Calculated properties

hexagonal TiB₂ (space group P6/mmm), magnesium diffusion via vacancies, Ti-site substitutional–vacancy pair, vacancy also on the Ti site
functional: optB86b-vdW on r2SCAN geometries
remark: the same calculation in r2SCAN missed its lab check; may not be converged with the cell's size
activation energy of diffusion at a fixed vacancy concentration: 5.79 eV